Simulation summary

Ba6N2Te3 (R-3c) by HSE06 -> clamped-ion dielectric permittivity ε(∞) 5.92, n 2.43, linear birefringence 0.002, sub-bandgap reflectance 0.174, electronic contribution to the polarizability 55.1 Å³ per formula unit